* ZrScTlS6 in C2/c: r2SCAN+rVV10 formation enthalpy -1.33 eV atom⁻¹
* La2ThO3I3 in C2/m: r2SCAN+rVV10 formation enthalpy -2.93 eV atom⁻¹
* Na2Sr(OH)2S·6H2O in P4mm: r2SCAN+rVV10 formation enthalpy -1.26 eV atom⁻¹
* vanadium(III) oxyfluoride in P213: GGA-PBE formation enthalpy -2.44 eV atom⁻¹
* SmAg4In in R3m: r²SCAN formation enthalpy -0.23 eV atom⁻¹
* VMnCuS4 in P-42c: r²SCAN formation enthalpy -0.81 eV atom⁻¹
* Bi2AuRb5 in P63/mmc: r2SCAN+rVV10 formation enthalpy -0.48 eV atom⁻¹
* CsCaBr2Cl in Pnma: GGA-PBE formation enthalpy -2.09 eV atom⁻¹
* zirconium silicon telluride in P4/nmm: rev-vdW-DF2 formation enthalpy -0.83 eV atom⁻¹
* MoNbRa2O6 in Fm-3m: r2SCAN+U formation enthalpy -2.95 eV atom⁻¹
* CoAcO3 in Pm-3m: r2SCAN+U formation enthalpy -2.55 eV atom⁻¹
* dilithium disulfide in Pnnm: r²SCAN formation enthalpy -1.04 eV atom⁻¹
* O3-ScNaO2 in R-3m: HSE formation enthalpy -2.97 eV atom⁻¹
* YScO3 in R32: r²SCAN formation enthalpy -3.79 eV atom⁻¹
* Li2MnN2H2 in Ibam: r2SCAN+rVV10 formation enthalpy -0.57 eV atom⁻¹
* Mo2Li2N3S in P3m1: r2SCAN+rVV10 formation enthalpy -0.83 eV atom⁻¹
* La3GeC in P4/mmm: r²SCAN formation enthalpy -0.44 eV atom⁻¹
* Ge3As4O12 in R3: GGA-PBE formation enthalpy -1.37 eV atom⁻¹
* Ir8Y3B6 in Fmmm: r²SCAN formation enthalpy -0.81 eV atom⁻¹
* Co3VB2 in P6/mmm: GGA-PBE formation enthalpy -0.24 eV atom⁻¹
* Be12Cu5Y2 in R3m: GGA-PBE formation enthalpy -0.15 eV atom⁻¹
* Fe3GaSe6 in P63: r²SCAN formation enthalpy -0.34 eV atom⁻¹
* Zn6Mg7 in P6/mmm: r²SCAN formation enthalpy -0.06 eV atom⁻¹
* BaCo2P2O8 in P21/c: r2SCAN+U formation enthalpy -2.45 eV atom⁻¹
* HfNbSnB in P63mc: GGA-PBE formation enthalpy -0.53 eV atom⁻¹
* NaGaH8 in I-4: r²SCAN formation enthalpy -0.07 eV atom⁻¹
* Zn2B2O5 in C2, no spin: r²SCAN formation enthalpy -2.08 eV atom⁻¹
* GaAc2YO6 in R-3: HSE formation enthalpy -3.13 eV atom⁻¹
* Rb3N2Br9 in P4/mmm: r²SCAN formation enthalpy -0.85 eV atom⁻¹
* Ni3Pt2O8 in C2/m: r2SCAN+U formation enthalpy -0.86 eV atom⁻¹
* AgKCl3 in I4/m: HSEsol formation enthalpy -1.10 eV atom⁻¹
* Mg2Au in Pnma: GGA-PBE formation enthalpy -0.51 eV atom⁻¹